| compound | space group | system | functional | computed bandgap [eV] |
|---|---|---|---|---|
| trigonal ScInPbCl₆ | P312, no. 149 | same cell size and shape as ScInPbBr₆ | HSE06 | 4.5 |
| rhombohedral PtPdSi₄ | R3̄m, no. 166 | - | HSE06 | 0.0 |
| monoclinic NbOBrI₂ | C2/m, no. 12 | - | GW (G₀W₀@r²SCAN) | 2.0 |
| Au3Ni5 | I-4m2 | - | PBEsol | 0.0 |
| C4H6N4O3S2 | P-1 | -1% biaxial strain in the (100) plane | LDA | 3.3 |
| cubic SiSn | F4̄3m, no. 216 | (111) in-plane biaxial strain of +1.5% | evGW0@r²SCAN | 0.8 |
| orthorhombic CrWB₈ | Pmn2₁, no. 31 | P = 12 GPa | r²SCAN-L | 0.0 |
| tetragonal SnS₃ | P4/nmm, no. 129 | - | HSE06 | 0.0 |
| tetragonal Rb₂MoOCl₅ | I4mm, no. 107 | - | HLE17 | 1.8 |
| hexagonal manganese sulfide | P6₃mc, no. 186 | same cell size and shape as MgS | HSE12s | 2.5 |
| tetragonal OsPd₈ | I4/mmm, no. 139 | - | PBEsol+DMFT | 0.0 |
| Li2LaYS4 | I-4m2 | - | AM05 | 2.1 |